| formula | case | theory | remark | Zn 2p core-level binding energy shift relative to the Zn average in the defect-free film [eV] |
|---|---|---|---|---|
| amorphous Ga-Zn-O with Ga:Zn = 1:5 | Zn atom (neighbours O at 1.92, 1.96, 2.00 and 2.08 Å; nearest metal Zn at 2.99 Å), defect-free, quenched sample 6 | LAK ΔSCF on r2SCAN geometries | not checked against measurements; a learned potential made the glass | -0.16 |